Calculated properties

Compound, Theory, Remark, Result
Pm-3m K3AuO(100) on P4/nmm WO3(001), r²SCAN+rVV10 with HSE06 band edges, -, valence offset (film less substrate) 1.56 eV; conduction offset (film less substrate) 1.30 eV
"F-43m AgI(110) on P-4m2 InGaSb2(100) [zincblende (110)], fit 3", r²SCAN+rVV10, this method missed its lab check, valence offset (film less substrate) -0.69 eV; conduction offset (film less substrate) 1.01 eV
CuAlSe2(110)/ZnSe(110) stack, DFT-HSE06, -, valence offset (film less substrate) 0.45 eV
NiCl2(0001)/Nd2O2S(0001) stack, r²SCAN+rVV10 with HSE06 band edges, 4f levels left out, valence offset (film less substrate) -2.56 eV; conduction offset (film less substrate) -2.22 eV
KNbO3(010)/ZnSe(110) stack, r²SCAN+rVV10 with HSE06 band edges, -, valence offset (film less substrate) -3.20 eV; conduction offset (film less substrate) -2.25 eV
InSb(110)/orthorhombic perovskite BaTiO3(010) stack, r²SCAN+rVV10 with HSE06 band edges, -, valence offset (film less substrate) 3.06 eV; conduction offset (film less substrate) -0.37 eV
P2O5(100)/rhombohedral BaTiO3(11-20) stack, r²SCAN+rVV10 with HSE06 band edges, -, valence offset (film less substrate) -2.13 eV; conduction offset (film less substrate) 1.81 eV
InGaSb2(100) [zincblende (110)]/InGaO3(10-12) stack, r²SCAN+rVV10 with HSE06 band edges, -, valence offset (film less substrate) 3.49 eV; conduction offset (film less substrate) 0.31 eV
F-43m BeS(110) on R-3 Ba2BiSbO6(11-20), r²SCAN+rVV10 with HSE06 band edges, -, valence offset (film less substrate) 0.56 eV; conduction offset (film less substrate) 1.94 eV
BaSnO3(100)/SnO(001) stack, r²SCAN+rVV10 with HSE06 band edges, -, valence offset (film less substrate) -2.65 eV; conduction offset (film less substrate) -0.31 eV
LaP(100)/Lu2Ti2O7(100) stack, r²SCAN+rVV10 with HSE06 band edges, -, valence offset (film less substrate) 2.69 eV; conduction offset (film less substrate) -1.51 eV
Fm-3m MgO(100) on R3c BaB2O4(11-20), r²SCAN+rVV10 with HSE06 band edges, -, valence offset (film less substrate) 1.07 eV; conduction offset (film less substrate) 1.03 eV
cubic HfO2(111)/BaZnO2(0001) stack, r²SCAN+rVV10 with HSE06 band edges, -, valence offset (film less substrate) -1.98 eV; conduction offset (film less substrate) -0.53 eV
KNiF3(110)/cubic GaN(110) stack, r²SCAN+rVV10 with HSE06 band edges, -, valence offset (film less substrate) -2.30 eV; conduction offset (film less substrate) 0.94 eV
BaCu2Se2(001)/Ag2BaGeS4(110) stack, r²SCAN+rVV10 with HSE06 band edges, -, valence offset (film less substrate) -0.20 eV; conduction offset (film less substrate) -0.13 eV
GaSb(110)/TiS2(0001) stack, r²SCAN+rVV10 with HSE06 band edges, -, valence offset (film less substrate) 0.25 eV; conduction offset (film less substrate) 0.25 eV